Cs2CaCoO4 [I-4] | r2SCAN+U (remark: the magnetic order is undecided) | magnetization M 0.00 μ_B/atom
Bi11Sb [Pm, #6] | r2SCAN+D4 | magnetization M 0.00 μ_B/atom